| Formula | System | Theory | Remark | Result |
|---|---|---|---|---|
| reaction SiH₃N(CH₃)₂* → N(CH₃)₂* + SiH₃* on Ni/Si-terminated NiSi(111) precovered with 2.6 PF₃ per nm² | 1.16 nm² surface supercell | harmonic transition-state theory on optB88-vdW//rev-vdW-DF2 | the same calculation in rev-vdW-DF2 missed its lab check on clean surfaces' barriers; the saddle has no imaginary mode on a rigid slab; the layer rearranges into a higher form than its reference, and a lower one may exist; may be too fast, as any rise to the separated fragments isn't counted | log10 of the reaction probability per collision from the gas (300 °C, if the layer doesn't block it) 0.0 |
| amorphous Ga2O3 | O atom (bonded to 3 Ga; 2.95 Å from the defect) at an O vacancy holding one H (charge +1; as H on metal; the missing O was bonded to 3 Ga; nearest metals Ga at 1.7 Å, Ga at 2.1 Å, Ga at 2.3 Å, Ga at 3.3 Å and Ga at 3.3 Å) | LAK on r²SCAN geometries | such values missed their lab check; a learned potential made the glass | quadrupole coupling C_Q of ¹⁷O 5.66 MHz |
| luzonite Ga₃AlAs₄ | vanadium atom occupying a Ga lattice site, ordered alloy, chemical potentials referenced to the elemental phases | r²SCAN with HSE06 band edges | not checked against measurements | formation energy with Fermi level in mid gap 0.77 eV; most stable charge with Fermi level in mid gap 0.00 e |
| amorphous gallium zinc oxide with an atomic Ga:Zn ratio of 2:1 | O atom (bonded to 2 Ga and 1 Zn; 3.06 Å from the defect) at interstitial H (charge -1; as a hydroxyl; nearest metals Ga at 2.5 Å, Zn at 2.6 Å, Ga at 2.7 Å, Zn at 2.7 Å and Zn at 2.9 Å) | DFT (r2SCAN) | such values missed their lab check; a learned potential made the glass; metals trap two of the electrons; includes a lasting rearrangement of the glass | quadrupole coupling C_Q of ¹⁷O 4.90 MHz; field-gradient asymmetry η 0.62 |